DFT results

Al₃Sc₂SiGe (space group Cm) by hybrid DFT (HSE06) -> formation energy -0.54 eV/atom